{"compound": "Hf7TiSn4", "space_group": "C2/m", "method": "GGA-PBEsol", "mean atomic volume [Å³ per atom]": 20.5}
{"compound": "Co6Mg3AlSi2", "space_group": "Immm", "method": "r²SCAN", "mean atomic volume [Å³ per atom]": 11.5}